First-principles data

We ran r²SCAN+rVV10 on Ga7Sr2Zn (space group P-4m2) and found that its shear modulus is 30 GPa and its modulus of elasticity in tension is 77 GPa.

When B2H2In2O18P4Rb2 (space group P-1) is calculated with r2SCAN meta-GGA, the shear modulus is 32 GPa and the modulus of elasticity in tension is 82 GPa.

We ran r2SCAN meta-GGA on CoRu5Sc6 (space group Immm) and found that its shear modulus is 57 GPa and its modulus of elasticity in tension is 150 GPa.

When Sm3OSF5 (space group Pm) is calculated with r2SCAN meta-GGA, the shear modulus is 55 GPa and the modulus of elasticity in tension is 140 GPa.

When Cu3PSe4 (space group Pmn21) is calculated with r2SCAN meta-GGA, the shear modulus is 31 GPa and the modulus of elasticity in tension is 82 GPa.

We ran r2SCAN meta-GGA on PdSiSe3 (space group C2/m) and found that its shear modulus is 8 GPa and its modulus of elasticity in tension is 20 GPa.

We ran r2SCAN meta-GGA on CdGeLi (space group P21/c) and found that its shear modulus is 21 GPa and its modulus of elasticity in tension is 53 GPa.

We ran r2SCAN meta-GGA on NbTi2Zn (space group I4/mmm) and found that its shear modulus is 52 GPa and its modulus of elasticity in tension is 136 GPa.